Task: estimate the HSE06@PBE result for monoclinic LiNa₂AgO₂ [C2/c].
Answer: computed band gap 2.96 eV

Q: What does PBE give for a (11-20)-oriented surface of hexagonal lead sulphide (PbS) [P6₃mc] (d_slab = 6.2 Å) (remark: doubtful: it includes the strain energy of another functional's geometry)?
A: The surface energy is 0.38 J/m2.

Q: What does PBE give for a (100)-oriented surface of orthorhombic NbWO₄ [Cmmm] (d_slab = 10.6 Å)?
A: The surface energy is 1.41 J/m2.

Task: estimate the PBE+D3(BJ) result for a substitutional silicon impurity in a sheet of carbon (C) (1/32 substitution) (remark: doubtful: it includes the strain energy of another functional's geometry).
Answer: substitution energy 3.94 eV

Task: estimate the PET-OMat-S (machine-learned potential) result for orthorhombic WCrSi₄ [Cmmm].
Answer: bulk modulus 207 GPa

Task: estimate the MACE-MPA-0 (machine-learned potential) result for a neutral Ru vacancy in BiRuO3 [R3c] (30-atom cell, from the pure elements).
Answer: formation energy -0.85 eV

Q: What does PBE give for tetragonal ordered Sc₀.₅In₀.₅N [P4/mmm]?
A: The lattice constant a is 3.249 Å, the lattice constant c is 4.654 Å, the density is 6.349 g/cm³, the mean distance to the nearest neighbour is 2.297 Å and the mean distance from In to its 6 nearest neighbours is 2.307 Å.

Experiment gives HfO2 (P21/c) a formation enthalpy of -1113 kJ/mol, or -3.845 eV/atom (monoclinic, 298 K).
Task: estimate the LDA result for monoclinic hafnium dioxide (remark: doubtful: it includes the strain energy of another functional's geometry).
Answer: formation energy -4.01 eV/atom